Computed values

The initial uptake of bis(ethylcyclopentadienyl)ruthenium after the inhibitor 3-hexyne (100 Pa; a layer with a one-molecule gap in each cell wherever it stays) on bare W(110) surface versus a methylated amorphous SiO2 surface used to model SiOCH, with 2.8 Si-CH3 and 1.4 OH per nm² (precursor supplied at 10 Pa) was studied in transition-state theory on r²SCAN+rVV10 (no better than guessing on published processes) (remark: this method missed its lab check on sticking probabilities; first steps on ideal surfaces, not a film's selectivity; one patch of a glass that a learned potential made; the slab may have a lower form; this approach missed its lab check on selectivity; uptake on SiOCH may be too high; uptake on W(110) may be too low), where its decadic logarithm of the uptake rate ratio r(W(110))/r(SiOCH) at 250 °C equals 13.6 and its decadic logarithm of the uptake rate ratio r(W(110))/r(SiOCH) at 350 °C equals 10.5.